Computed values

Compound; Symmetry; Case; Functional; Result
MgO2Zn; P-4m2, no. 115; -1.5% biaxial strain in the (001) plane; MS2; "E(ε) − E(0) 1.957 meV per atom; avg. in-plane stress (+ = tension) -1.494 GPa"
InAlP2; I-42d; +3% biaxial strain in the (001) plane; MS-PBEl; "E(ε) − E(0) 13.42 meV per atom; avg. in-plane stress (+ = tension) 3.036 GPa"
CaGaLaSi; Amm2, no. 38; -; DFT (LDA); "N(E) within ~0.2 eV of E_F 0.481 states/eV per atom; average v_F 2.981 10⁵ m/s"
Al4CuNiTa4; Amm2, no. 38; -; DFT (PBEsol); volume per atom 15.1 Å^3/atom
CdHg2MgSe4; I-42m, no. 121; +1.6% uniaxial strain along [100], other dimensions held; PBE0; theoretical band gap 1.64 eV
Ag4ScTi3; I4mm, no. 107; -; DFT (PBEsol); volume per atom 17.1 Å^3/atom
AlIrTiZn; F-43m, no. 216; -; DFT (PBEsol); incompressibility 184 GPa
Br3ClCsCu2Tl; P1, no. 1; -; DFT (r2SCAN); theoretical band gap 2.84 eV
BrI4Na5; I4/mmm, no. 139; -; DFT (PBEsol); "wavenumber of the lowest-lying optical phonon at the Brillouin zone centre (negative if imaginary) 25.18 1/cm; average high-frequency dielectric constant 3.370; mean long-wavelength refractive index 1.836; Δn (n_e − n_o) -0.006"
BaCdBO3F; P-6; -; r2SCAN0; theoretical minimum direct band gap 6.228 eV
Ga2AlAsSb2; I-4m2; -; DFT (LDA); volume per atom 20.9 Å^3/atom
GaRhRuTa; F-43m, no. 216; -; hybrid DFT (HSE06); wavenumber of the lowest-lying optical phonon at the Brillouin zone centre (negative if imaginary) 138.6 1/cm